{"compound": "InMoO₆Sc", "space_group": "Pbcn", "method": "r²SCAN", "energy of formation [eV per atom]": -2.50}
{"compound": "Mn3FeCo4", "space_group": "P4/mmm", "method": "r²SCAN", "energy of formation [eV per atom]": -0.16}